{"formula": "COOH adsorbed on the (0001) face of ruthenium after preadsorption of 1.9 C5H4CH3 groups per nm²", "case": "simulation cell of 1.59 nm² in the surface plane", "xc": "rev-vdW-DF2", "remark": "this method missed its lab check on clean surfaces; the clean surface's cell may differ in width", "adsorption energy relative to that on the clean surface (positive = destabilized) [eV]": -0.16}
{"formula": "wurtzite BeO", "sg": "P6₃mc", "case": "interstitial chromium atom", "xc": "r2SCAN with HSE06 band edges", "remark": "a lower state may be missing; less sure for a partly filled d or f shell; the host's gap may be too narrow; the guest may have taken a host atom's site", "(1-/1+) level relative to the valence band maximum [eV]": 7.01, "(1-/1+) level's depth below the conduction band minimum [eV]": 2.56, "(2-/1-) level relative to the valence band maximum [eV]": 8.02, "(2-/1-) level's depth below the conduction band minimum [eV]": 1.55}